(010) Hf1 Zn3 surface (No. 74) | DFT-r2SCAN | surface formation energy: 1.58 J m-2
(20-21) S2 Sn1 surface (No. 194) | r2SCAN+rVV10 (remark: perhaps lowered by a distortion) | surface formation energy: 0.29 J m-2
KSbTeSe (P21/m), (110) surface | r2SCAN+rVV10 | surface formation energy: 0.27 J m-2
(101) Mo2 O4 Zn1 surface (No. 227) | r2SCAN+U (remark: may be polar) | surface formation energy: 1.68 J m-2
rhombohedral AgBiSe2 (R-3m), (01-15) surface | r2SCAN+rVV10 | surface formation energy: 0.52 J m-2
GaGe14Bi (F-43m), (311) surface | DFT-r2SCAN | surface formation energy: 0.92 J m-2
(211) Mo2 Si1 surface (No. 140) | DFT-r2SCAN | surface formation energy: 2.45 J m-2
(10-10) hexagonal-diamond Ge surface (No. 194) | DFT-r2SCAN | surface formation energy: 0.96 J m-2 [measured: Ge (Fd-3m): surface energy = 1.06 J/m² ({111} implied)]